DFT results

r2SCAN shifted to the HSE06 gap gives Na4Pd3O8 (space group R-3m) a computed absorption threshold measured from the band-gap energy of 0.08 eV, a photon energy at which the direct absorption coefficient reaches 10 μm⁻¹ of 3.77 eV, a direct contribution to the absorption coefficient at 589 nm of 0.00 per μm and an ideal solar cell efficiency η (thickness L = 0.5 μm, direct absorption) of 8.6 %.

r2SCAN meta-GGA predicts that Ba2Au6ZnSn (space group C2/m) has a bulk modulus K of 60 GPa.

r2SCAN meta-GGA predicts that Hf3Cu2Ga4 (space group C2/m) has a mean atomic volume of 16.3 A^3/atom.

r2SCAN+rVV10 gives Li2SnSe3·7H2O (space group P-1) an effective mass of electrons of 0.60 m0.

r2SCAN with spin–orbit coupling predicts that RaCaBr4 (space group P2/c) has a VB spin splitting of 0.00 meV, a valence-band spin-splitting strength α_v of 0.00 eV Å, a CB spin splitting of 0.00 meV and a conduction band spin splitting parameter α_c of 0.00 eV Å.

r2SCAN meta-GGA gives Cr2Rh5Ir (space group Amm2) a per-atom electron population of the occupied Cr(3d) states of 4.9, an occupied Cr 3d band centre relative to E_F of -2.41 eV, a per-atom electron population of the occupied Rh(4d) states of 8.2, an occupied Rh 4d band centre relative to E_F of -3.23 eV, a per-atom electron population of the occupied Ir(5d) states of 7.9 and an occupied Ir 5d band centre relative to E_F of -3.63 eV.

r2SCAN meta-GGA predicts that V2Fe3Ni4 (space group C2/m) has a bulk modulus K of 182 GPa.

r2SCAN+rVV10 predicts that Rb3AsSe16 (space group Fd-3) has a bulk modulus K of 20 GPa.